Relaxed structures from a DFT study of these cases:
- an O vacancy with added F near the interface of amorphous SiO2 on β-Ga2O3(-201)
- an O vacancy near the interface of amorphous SiO2 on β-Ga2O3(-201)

They can include metastable forms and reference structures, such as a clean host or a free molecule. Learned potentials proposed many of the starting structures, and made any amorphous part.

A periodic cell (FGa60O155Si33, charge -1), relaxed in HSE06:
249
Lattice="10.5862 0 0 0.3246 10.5813 0 0 0 27.0751" pbc="T T T"
Ga 4.101 6.855 0.315
Ga 7.99 0.61 0.379
Ga 10.254 2.914 0.671
Ga 1.753 4.781 0.703
O 9.772 1.133 0.842
O 3.505 5.183 0.83
O 5.819 7.197 0.919
O 8.037 9.416 0.902
O 1.423 3.041 1.107
O 8.969 6.568 1.064
O 2.064 0.335 1.217
O 10.762 8.903 1.27
O 6.926 1.661 1.398
O 3.031 8.018 1.382
Ga 6.372 8.859 1.354
O 4.107 2.393 1.482
O 6.281 4.493 1.466
O 5.127 10.127 1.534
O 9.051 3.893 1.572
O 0.82 6.008 1.677
Ga 4.548 4.102 2.219
Ga 0.146 0.091 2.283
Ga 5.308 1.229 2.344
Ga 7.427 3.25 2.302
Ga 6.568 6.119 2.34
Ga 9.029 8.473 2.277
Ga 2.467 2.11 2.409
Ga 1.481 7.562 2.437
Ga 3.521 9.622 2.433
Ga 9.677 5.489 2.554
O 7.198 8.019 2.981
O 9.516 10.071 3.248
O 0.776 1.546 3.293
O 1.704 9.325 3.329
O 2.961 3.704 3.38
O 5.06 5.696 3.38
O 10.032 7.303 3.42
O 3.472 0.758 3.461
O 5.769 2.885 3.453
O 7.939 5.341 3.452
O 6.366 0.102 3.621
O 8.53 2.281 3.627
O 10.72 4.386 3.705
O 4.545 8.54 3.669
O 2.324 6.54 3.777
Ga 8.027 0.616 4.167
Ga 10.216 2.699 4.192
Ga 1.834 4.833 4.24
Ga 4.041 6.885 4.28
Ga 6.193 9.058 4.274
Ga 1.535 9.424 5.234
Ga 3.405 0.933 5.312
Ga 5.577 3.09 5.268
Ga 7.754 5.244 5.302
Ga 9.92 7.334 5.296
O 7.275 3.558 5.826
O 1.021 7.769 5.834
O 3.215 9.831 5.827
O 5.091 1.408 5.851
O 9.457 5.652 5.858
O 0.035 0.04 5.981
O 7.883 0.722 6.028
O 10.085 2.818 6.048
O 6.561 6.434 6.014
O 8.707 8.522 5.983
O 2.247 2.144 6.065
O 4.418 4.27 6.063
O 1.66 4.925 6.09
O 3.835 7.04 6.112
O 6.009 9.171 6.084
Ga 9.373 10.046 7.031
Ga 6.083 0.364 7.122
Ga 0.678 1.562 7.057
Ga 8.284 2.471 7.05
Ga 2.873 3.683 7.104
Ga 10.488 4.562 7.106
Ga 5.035 5.804 7.109
Ga 2.056 6.683 7.096
Ga 7.182 7.938 7.119
Ga 4.211 8.802 7.141
O 9.489 1.222 8.039
O 6.756 1.893 8.122
O 1.087 3.321 8.13
O 8.927 3.967 8.116
O 3.243 5.422 8.103
O 0.502 6.109 8.109
O 5.433 7.557 8.103
O 2.647 8.22 8.102
O 7.604 9.697 8.076
O 4.82 10.376 8.072
O 10.394 8.958 8.239
O 1.674 0.477 8.281
O 3.91 2.624 8.341
O 6.098 4.713 8.274
O 8.247 6.816 8.259
Ga 3.343 0.964 8.92
Ga 5.588 3.069 8.944
Ga 7.763 5.159 8.902
Ga 9.91 7.299 8.86
Ga 1.481 9.401 8.894
Ga 9.355 1.35 9.876
Ga 0.953 3.42 10.013
Ga 3.108 5.526 9.965
Ga 5.304 7.633 9.999
Ga 7.417 9.843 9.972
O 4.814 5.918 10.399
O 7.025 8.105 10.369
O 9.138 10.273 10.405
O 0.429 1.757 10.529
O 2.631 3.867 10.582
O 5.874 0.383 10.704
O 3.095 1.127 10.723
O 7.647 5.214 10.746
O 9.804 7.344 10.707
O 4.185 8.885 10.674
O 1.28 9.419 10.721
O 5.605 3.228 10.79
O 10.387 4.624 10.842
O 2.034 6.775 10.772
O 8.37 2.402 11.075
Ga 0.479 6.207 11.677
Ga 7.951 7.146 11.717
Ga 10.14 9.194 11.689
Ga 5.749 4.897 11.774
Ga 2.7 8.359 11.768
Ga 4.602 10.487 11.802
Ga 1.456 0.679 11.878
Ga 6.364 1.832 11.923
Ga 8.797 4.165 11.861
Ga 3.5 2.812 12.011
O 6.278 6.538 12.439
O 10.367 0.205 12.646
O 8.597 8.683 12.601
O 4.689 1.558 12.718
O 2.952 10.012 12.657
Ga 9.09 1.47 12.764
O 4.176 4.422 12.809
O 1.895 2.303 12.892
O 8.96 5.89 12.908
O 0.697 7.848 12.851
O 1.406 5.152 12.982
O 3.696 7.287 13.013
O 7.451 0.874 13.051
O 6.911 3.71 13.137
F 5.662 9.3 13.107
O 9.679 3.14 13.246
Ga 3.075 5.701 13.542
Ga 0.815 3.539 13.703
Ga 5.494 7.539 13.789
Ga 7.786 9.662 14.203
Si 8.447 6.351 14.449
Si 0.536 7.832 14.479
O 7.246 7.38 14.569
Si 7.01 3.74 14.79
O 1.661 6.8 15.044
O 9.764 7.136 15.036
O 0.874 9.315 14.995
O 8.028 4.953 15.181
O 7.563 2.36 15.441
O 0.795 4.138 15.434
O 4.698 7.389 15.417
O 5.547 3.988 15.508
O 9.403 0.446 15.738
O 3.176 5.129 15.687
Si 1.538 5.447 15.951
Si 0.584 10.408 16.147
O 1.313 1.054 16.364
Si 8.101 1.181 16.399
Si 4.24 4.095 16.429
O 3.328 2.77 16.514
Si 4.82 8.096 16.807
O 3.894 9.442 16.954
O 6.872 0.379 17.106
O 6.356 8.497 17.188
Si 2.209 1.975 17.366
O 0.954 5.901 17.366
O 0.59 9.513 17.483
O 8.875 1.804 17.679
O 4.568 4.604 17.942
O 4.244 7.163 18.028
Si 6.749 9.761 18.1
O 8.032 4.181 18.226
O 1.32 2.922 18.347
O 3.09 1.087 18.372
Si 3.832 10.126 18.424
O 9.176 6.419 18.738
Si 4.899 5.939 18.827
Si 0.209 6.25 18.758
Si 8.418 2.754 18.859
O 6.494 6.204 18.882
Si 1.028 9.177 18.989
O 5.377 10.07 18.967
Si 7.905 5.501 19.143
O 7.988 9.43 19.104
O 0.807 7.62 19.319
O 2.596 9.457 19.257
O 7.08 2.208 19.604
Si 0.622 3.43 19.724
O 0.578 5.041 19.744
O 9.703 2.855 19.84
O 10.555 10.049 19.869
O 4.32 5.885 20.341
Si 9.012 9.761 20.309
O 7.913 5.006 20.686
O 8.132 0.443 21.129
Si 6.982 1.558 21.086
O 1.386 3.044 21.076
O 5.537 0.888 21.354
O 9.116 8.535 21.362
O 3.358 10.282 21.759
Si 4.408 5.578 21.941
Si 7.318 4.357 22.045
O 7.371 2.74 22.115
Si 4.162 0.831 22.195
O 3.552 2.302 22.157
O 5.748 4.709 22.186
Si 2.343 3.335 22.334
O 3.041 4.791 22.34
O 0.91 8.789 22.564
Si 9.852 8.651 22.8
Si 2.186 9.784 22.829
O 4.529 6.864 22.923
O 8.276 4.925 23.206
O 1.204 0.594 23.283
O 9.308 10.006 23.519
O 9.35 7.345 23.616
O 4.534 0.555 23.743
O 1.494 3.096 23.721
O 3.071 9.198 24.041
Si 8.282 6.23 24.156
O 6.749 6.666 24.254
Si 0.95 1.72 24.388
Si 5.235 7.194 24.377
O 5.54 8.78 24.615
O 9.961 1.603 24.747
Si 4.409 9.9 24.659
Si 9.016 0.26 24.901
O 8.707 5.811 25.637
O 4.304 6.707 25.585
O 7.698 0.755 25.653
O 1.712 1.412 25.795
O 9.919 9.717 25.933
O 4.09 10.435 26.151
O 0.223 7.243 26.308
O 1.793 9.378 26.324
Si 2.265 0.157 26.673
O 10.706 4.649 26.719
Si 0.365 8.789 26.703
Si 9.79 6.053 26.789

A periodic cell (FGa60O156Si33, charge -1), relaxed in r2SCAN:
250
Lattice="10.5862 0 0 0.3246 10.5813 0 0 0 27.0751" pbc="T T T"
Ga 4.104 6.851 0.309
Ga 7.996 0.603 0.375
Ga 10.27 2.895 0.654
Ga 1.772 4.765 0.695
O 9.791 1.109 0.82
O 3.525 5.171 0.826
O 5.835 7.189 0.885
O 8.053 9.402 0.879
O 8.98 6.552 1.044
O 1.438 3.027 1.11
O 2.071 0.328 1.213
O 10.766 8.888 1.245
Ga 6.381 8.854 1.333
O 6.937 1.658 1.391
O 6.303 4.483 1.441
O 3.036 8.013 1.37
O 4.119 2.385 1.466
O 5.133 10.124 1.506
O 9.069 3.878 1.556
O 0.836 5.992 1.669
Ga 4.571 4.092 2.213
Ga 0.164 0.076 2.268
Ga 5.319 1.22 2.342
Ga 7.447 3.244 2.305
Ga 6.594 6.112 2.309
Ga 9.046 8.455 2.254
Ga 2.485 2.099 2.411
Ga 1.489 7.548 2.433
Ga 3.536 9.614 2.427
Ga 9.7 5.47 2.542
O 7.22 7.997 2.959
O 9.539 10.047 3.243
O 0.797 1.524 3.298
O 1.709 9.314 3.308
O 5.789 2.882 3.443
O 2.986 3.69 3.385
O 7.962 5.326 3.431
O 5.09 5.684 3.366
O 10.053 7.29 3.412
O 3.498 0.748 3.453
O 6.387 0.087 3.596
O 8.556 2.263 3.616
O 4.569 8.524 3.645
O 0.15 4.371 3.707
O 2.341 6.529 3.771
Ga 8.049 0.596 4.159
Ga 10.24 2.679 4.2
Ga 1.854 4.819 4.242
Ga 4.065 6.868 4.269
Ga 6.219 9.041 4.255
Ga 1.524 9.428 5.21
Ga 3.412 0.929 5.317
Ga 5.599 3.095 5.264
Ga 7.771 5.252 5.281
Ga 9.931 7.334 5.29
O 5.107 1.407 5.825
O 7.306 3.567 5.792
O 1.033 7.769 5.831
O 3.212 9.812 5.771
O 9.471 5.653 5.862
O 0.062 0.05 6.004
O 7.917 0.698 6.016
O 2.243 2.151 6.042
O 4.431 4.281 6.042
O 6.572 6.421 6.021
O 8.726 8.52 6.007
O 10.099 2.816 6.059
O 1.672 4.923 6.094
O 3.85 7.033 6.101
O 6.043 9.153 6.061
Ga 8.326 2.483 7.017
Ga 9.395 10.062 7.038
Ga 6.074 0.385 7.13
Ga 0.721 1.562 7.102
Ga 2.893 3.675 7.098
Ga 10.501 4.56 7.109
Ga 5.054 5.777 7.126
Ga 2.071 6.68 7.088
Ga 7.185 7.935 7.112
Ga 4.209 8.781 7.076
O 6.816 1.955 8.012
O 4.763 10.341 7.952
O 9.512 1.227 8.071
O 1.086 3.326 8.143
O 8.95 3.97 8.141
O 3.26 5.437 8.102
O 0.528 6.098 8.124
O 5.44 7.552 8.094
O 2.668 8.208 8.107
O 7.576 9.72 8.114
O 10.419 8.962 8.236
O 1.733 0.513 8.344
O 3.872 2.666 8.342
O 6.075 4.686 8.335
O 8.248 6.816 8.27
Ga 9.928 7.297 8.833
Ga 7.753 5.146 8.896
Ga 1.519 9.424 8.867
Ga 3.459 0.962 9.022
Ga 5.587 2.976 9.003
F 5.311 1.148 9.711
Ga 9.339 1.357 9.915
Ga 0.954 3.43 10.018
Ga 3.11 5.544 9.953
Ga 5.27 7.702 9.963
Ga 7.445 9.822 9.99
O 4.793 6.002 10.445
O 7.016 8.068 10.37
O 9.195 10.241 10.366
O 0.383 1.802 10.591
O 2.624 3.901 10.609
O 9.825 7.332 10.69
O 4.234 8.978 10.738
O 1.33 9.431 10.707
O 3.055 1.16 10.845
O 7.69 5.219 10.766
O 2.039 6.795 10.776
O 5.657 3.3 10.88
O 10.376 4.6 10.912
O 8.311 2.299 11.262
O 6.332 0.024 11.463
Ga 7.972 7.04 11.628
Ga 10.22 9.174 11.616
Ga 0.5 6.198 11.69
Ga 5.686 4.961 11.785
Ga 2.721 8.373 11.773
Ga 1.47 0.702 11.897
Ga 3.5 2.808 12.009
Ga 8.787 4.16 11.954
Ga 6.433 1.942 12.109
Ga 4.627 10.441 12.124
O 8.63 8.668 12.494
O 10.368 0.176 12.648
O 6.337 6.491 12.571
O 2.888 9.997 12.749
O 4.731 1.61 12.793
O 4.173 4.427 12.847
O 0.68 7.863 12.839
Ga 9.146 1.448 12.935
O 8.963 5.942 12.947
O 1.906 2.316 12.959
O 1.42 5.185 13.024
O 3.699 7.308 13.035
O 6.962 3.659 13.217
Ga 7.336 9.751 13.152
O 9.687 3.148 13.339
O 7.524 0.907 13.531
O 5.578 9.418 13.465
Ga 3.1 5.721 13.594
Ga 0.84 3.569 13.743
Ga 5.489 7.612 13.834
Si 8.398 6.548 14.439
O 7.334 7.744 14.508
Si 0.535 7.88 14.472
Si 6.991 3.847 14.867
O 0.862 9.375 14.954
O 1.656 6.868 15.073
O 9.766 7.208 15.059
O 7.84 5.199 15.189
O 5.489 3.974 15.52
O 0.715 4.197 15.464
O 4.786 7.168 15.466
O 7.647 2.565 15.62
O 9.263 0.385 15.659
O 3.118 5.138 15.667
Si 1.489 5.5 15.956
Si 0.483 10.426 16.11
O 1.148 1.126 16.318
Si 8.09 1.237 16.41
O 3.231 2.773 16.445
Si 4.163 4.088 16.412
Si 4.824 8.012 16.792
O 6.832 0.339 16.913
O 3.885 9.364 16.864
O 6.353 8.457 17.174
Si 2.11 1.995 17.312
O 0.942 5.943 17.389
O 0.523 9.527 17.447
O 8.881 1.671 17.755
O 4.457 4.566 17.943
O 4.216 7.148 18.049
Si 6.732 9.777 18.008
O 8.102 4.135 18.187
O 3.002 1.05 18.251
O 1.277 2.947 18.339
Si 3.799 10.104 18.314
O 9.122 6.432 18.709
Si 4.85 5.893 18.82
O 6.454 6.106 18.807
Si 10.744 6.272 18.764
Si 8.429 2.714 18.874
O 5.352 10.126 18.851
Si 0.995 9.195 18.953
O 7.982 9.512 19.022
Si 7.886 5.458 19.097
O 2.581 9.429 19.177
O 0.736 7.652 19.328
O 7.044 2.221 19.576
Si 0.595 3.443 19.733
O 0.508 5.056 19.752
O 10.55 10.096 19.843
O 9.691 2.824 19.878
O 4.299 5.863 20.343
Si 8.998 9.795 20.258
O 7.878 4.976 20.645
O 8.108 0.46 21.097
Si 6.941 1.558 21.059
O 1.388 3.062 21.067
O 5.496 0.875 21.299
O 9.089 8.557 21.305
O 3.314 10.291 21.719
Si 4.39 5.579 21.948
Si 7.297 4.349 22.026
O 7.332 2.73 22.1
Si 4.132 0.826 22.163
O 3.543 2.31 22.154
O 5.73 4.708 22.191
Si 2.33 3.341 22.341
O 3.022 4.801 22.362
O 0.88 8.796 22.53
Si 9.816 8.667 22.756
Si 2.161 9.783 22.81
O 4.52 6.878 22.912
O 8.272 4.926 23.169
O 1.188 0.592 23.287
O 9.274 10.023 23.479
O 9.316 7.358 23.572
O 4.527 0.536 23.703
O 1.473 3.097 23.72
O 3.062 9.188 24.008
Si 8.272 6.226 24.132
O 6.733 6.642 24.254
Si 0.929 1.72 24.393
Si 5.224 7.19 24.375
O 5.537 8.776 24.613
Si 4.399 9.893 24.638
O 9.937 1.602 24.742
Si 8.999 0.247 24.883
O 7.681 0.729 25.649
O 8.725 5.798 25.603
O 4.28 6.7 25.574
O 1.693 1.421 25.802
O 9.924 9.685 25.882
O 4.086 10.449 26.124
O 0.243 7.224 26.284
O 1.8 9.376 26.306
Si 2.264 0.159 26.665
O 10.723 4.631 26.7
Si 0.372 8.774 26.676
Si 9.802 6.037 26.764

A periodic cell (FGa60O156Si33, charge +1), relaxed in r2SCAN:
250
Lattice="10.5862 0 0 0.3246 10.5813 0 0 0 27.0751" pbc="T T T"
Ga 4.144 6.821 0.287
Ga 8.037 0.571 0.371
Ga 10.309 2.867 0.605
Ga 1.804 4.742 0.658
O 9.825 1.087 0.84
O 3.557 5.146 0.833
O 5.87 7.151 0.899
O 8.093 9.371 0.894
O 9.012 6.513 1.037
O 1.465 3.015 1.117
O 2.11 0.311 1.227
Ga 6.422 8.815 1.318
O 10.81 8.858 1.254
O 6.337 4.44 1.447
O 3.098 7.978 1.393
O 6.997 1.595 1.45
O 4.158 2.352 1.479
O 5.186 10.089 1.544
O 9.121 3.824 1.567
O 0.887 5.949 1.675
Ga 4.596 4.067 2.195
Ga 9.088 8.422 2.245
Ga 0.209 0.059 2.254
Ga 7.491 3.215 2.299
Ga 6.632 6.074 2.304
Ga 5.356 1.193 2.354
Ga 2.513 2.076 2.4
Ga 1.528 7.519 2.405
Ga 3.576 9.583 2.42
Ga 9.747 5.429 2.507
O 7.249 7.978 2.982
O 9.584 10.02 3.25
O 0.838 1.497 3.316
O 1.767 9.286 3.314
O 3.028 3.652 3.409
O 8.001 5.284 3.424
O 5.131 5.643 3.376
O 10.092 7.254 3.392
O 3.531 0.724 3.474
O 5.823 2.85 3.463
O 6.391 0.089 3.694
O 8.574 2.262 3.671
O 0.171 4.365 3.733
O 4.588 8.52 3.716
O 2.361 6.515 3.784
Ga 8.09 0.573 4.117
Ga 10.279 2.663 4.186
Ga 1.887 4.797 4.226
Ga 4.093 6.833 4.24
Ga 6.256 9.009 4.275
Ga 9.982 7.283 5.248
Ga 1.613 9.382 5.19
Ga 3.432 0.922 5.309
Ga 5.619 3.089 5.255
Ga 7.811 5.189 5.258
O 1.062 7.754 5.842
O 0.148 0.045 5.946
O 5.103 1.417 5.917
O 7.321 3.527 5.86
O 9.485 5.633 5.886
O 3.272 9.811 5.859
O 7.973 0.651 6.036
O 6.59 6.375 5.975
O 8.774 8.482 5.965
O 2.297 2.13 6.101
O 10.133 2.812 6.066
O 4.458 4.237 6.085
O 1.703 4.9 6.096
O 3.877 6.984 6.09
O 6.109 9.187 6.138
Ga 6.293 0.449 6.949
Ga 9.576 9.999 6.948
Ga 7.24 7.824 7.031
Ga 0.728 1.569 7.09
Ga 8.396 2.501 7.081
Ga 2.925 3.658 7.136
Ga 10.548 4.548 7.103
Ga 5.069 5.748 7.124
Ga 2.083 6.629 7.083
Ga 4.226 8.678 7.064
O 9.553 1.203 8.055
O 3.287 5.386 8.122
O 0.547 6.072 8.136
O 5.473 7.531 8.071
O 2.699 8.135 8.113
F 7.977 9.545 8.093
O 6.909 1.91 8.159
O 1.143 3.305 8.166
O 9.012 3.966 8.191
O 10.495 8.929 8.216
O 1.681 0.476 8.333
O 6.135 4.689 8.316
O 8.266 6.809 8.268
O 4.477 10.215 8.318
O 3.987 2.579 8.389
O 5.897 10.3 8.528
Ga 9.952 7.288 8.829
Ga 7.801 5.147 8.919
Ga 1.572 9.354 8.888
Ga 5.669 3.029 9.009
Ga 3.214 1.095 9.115
Ga 9.302 1.361 9.912
Ga 0.904 3.456 10.048
Ga 3.085 5.54 9.984
Ga 5.218 7.701 9.952
Ga 7.247 9.911 10.105
O 6.959 8.126 10.347
O 9.036 10.28 10.347
O 4.79 5.985 10.43
O 0.377 1.788 10.566
O 2.595 3.888 10.617
O 9.787 7.352 10.676
O 1.285 9.449 10.702
O 7.639 5.237 10.778
O 1.992 6.801 10.755
O 4.176 8.94 10.754
O 3.08 1.213 10.905
O 5.604 3.263 10.856
O 10.325 4.624 10.917
O 5.909 0.446 11.075
O 8.297 2.325 11.268
Ga 7.928 7.081 11.602
Ga 10.15 9.204 11.567
Ga 0.465 6.22 11.707
Ga 5.674 4.968 11.793
Ga 2.661 8.398 11.774
Ga 1.418 0.735 11.961
Ga 8.747 4.166 11.968
Ga 3.447 2.865 12.109
Ga 4.61 10.516 12.116
Ga 6.34 1.955 12.163
O 8.562 8.716 12.426
O 10.3 0.187 12.616
O 6.318 6.523 12.595
O 2.871 10.033 12.739
O 4.143 4.49 12.846
O 0.65 7.892 12.824
Ga 9.07 1.452 12.928
O 4.652 1.68 12.928
O 8.929 5.986 12.935
O 1.829 2.347 12.981
O 1.383 5.185 13.022
O 3.616 7.319 13.021
O 6.91 3.685 13.195
O 5.648 9.422 13.299
O 7.446 0.796 13.426
O 9.623 3.151 13.362
Ga 7.444 9.556 13.592
Ga 3.042 5.742 13.656
Ga 5.355 7.656 13.741
Ga 0.766 3.599 13.787
Si 8.386 6.59 14.426
Si 0.525 7.918 14.462
O 7.357 7.862 14.521
Si 6.939 3.882 14.86
O 0.832 9.417 14.932
O 9.749 7.245 15.043
O 1.637 6.891 15.056
O 7.756 5.27 15.154
O 4.798 7.22 15.413
O 7.616 2.576 15.55
O 5.446 3.997 15.512
O 0.661 4.255 15.486
O 9.212 0.399 15.62
O 3.089 5.174 15.662
Si 1.459 5.543 15.982
Si 0.443 10.455 16.106
O 1.09 1.165 16.311
Si 8.063 1.276 16.4
O 3.17 2.807 16.413
Si 4.124 4.104 16.418
Si 4.819 8.037 16.768
O 3.874 9.381 16.831
O 6.812 0.361 16.885
O 6.348 8.487 17.143
Si 2.071 2.021 17.308
O 0.93 6.008 17.401
O 0.479 9.54 17.427
O 8.874 1.721 17.715
O 4.423 4.578 17.941
O 4.203 7.151 17.996
Si 6.716 9.802 18.002
O 2.99 1.07 18.209
O 8.071 4.154 18.165
O 1.26 2.974 18.344
Si 3.777 10.124 18.284
O 9.098 6.451 18.694
Si 4.827 5.913 18.81
O 6.429 6.126 18.782
Si 10.717 6.307 18.783
O 5.329 10.14 18.826
Si 8.413 2.74 18.863
Si 0.964 9.226 18.943
O 7.967 9.546 19.01
Si 7.861 5.477 19.082
O 2.554 9.454 19.137
O 0.7 7.691 19.341
O 7.038 2.213 19.551
Si 0.576 3.469 19.742
O 0.49 5.082 19.752
O 10.527 10.14 19.822
O 9.672 2.847 19.865
O 4.274 5.9 20.33
Si 8.983 9.819 20.256
O 7.857 4.988 20.623
Si 6.921 1.569 21.046
O 8.086 0.47 21.107
O 1.358 3.086 21.081
O 5.475 0.887 21.273
O 9.092 8.574 21.293
O 3.305 10.296 21.715
Si 4.373 5.601 21.936
Si 7.278 4.363 22.006
O 3.525 2.318 22.145
O 7.307 2.746 22.078
Si 4.121 0.837 22.152
O 5.715 4.732 22.169
Si 2.321 3.356 22.344
O 3.011 4.816 22.355
O 0.886 8.798 22.521
Si 9.825 8.67 22.742
Si 2.162 9.787 22.809
O 4.514 6.895 22.907
O 8.264 4.933 23.144
O 1.18 0.59 23.3
O 9.291 10.022 23.486
O 9.323 7.361 23.561
O 4.531 0.545 23.691
O 1.482 3.1 23.737
O 3.064 9.203 24.017
Si 8.276 6.229 24.106
O 6.741 6.65 24.253
Si 0.937 1.723 24.399
Si 5.231 7.196 24.36
O 5.539 8.779 24.623
Si 4.41 9.904 24.63
O 9.946 1.607 24.774
Si 9.019 0.241 24.884
O 8.74 5.788 25.578
O 4.296 6.687 25.567
O 7.699 0.707 25.665
O 1.691 1.411 25.821
O 9.958 9.686 25.897
O 4.112 10.458 26.128
O 0.268 7.206 26.289
O 1.841 9.351 26.337
Si 2.289 0.152 26.663
O 0.157 4.609 26.688
Si 9.816 6.018 26.73
Si 0.403 8.758 26.67
